Crystal; Space group; Functional; Hf–Fe nearest-neighbor distance [Å]; Hf–Ni nearest-neighbor distance [Å]
Hf6Fe5Ni; Immm; r2SCAN meta-GGA; 2.70; 2.74